- Al6PAs5 [No. 21]: GGA-PBEsol CBM effective mass 0.30 m_0
- CsBrF2 [No. 194]: r2SCAN meta-GGA CBM effective mass 1.26 m_0
- AlInGa4P4Sb2 [No. 1]: vdW-DF-C09 (remark: doubtful) CBM effective mass 0.08 m_0
- PbCd5Te2S4 [No. 1]: SOGGA CBM effective mass 0.27 m_0
- Ge3Ga3Sb3SeS2 [No. 157]: rVV10 (remark: doubtful: the gap is so narrow that the bands may be inverted) CBM effective mass 0.19 m_0
- PbMg3Se2Te2 [No. 38]: AK13 CBM effective mass 0.99 m_0
- ordered Ga0.625Al0.375Sb [No. 38]: r2SCAN meta-GGA (remark: doubtful) CBM effective mass 0.14 m_0
- Cs4RbCuO2Se [P4/mmm]: mBEEF CBM effective mass 0.61 m_0
- ordered CdSn0.5Si0.5P2 [No. 121]: r2SCAN meta-GGA (remark: doubtful) CBM effective mass 0.11 m_0
- ZnGa2SeS3 [No. 8]: HISS+SOC CBM effective mass 0.22 m_0
- ordered AlP0.4As0.6 [No. 5]: SOGGA (remark: doubtful) CBM effective mass 0.31 m_0
- CsTlPb2Cl6 (cesium thallium lead chloride) [No. 146]: AM05 CBM effective mass 1.20 m_0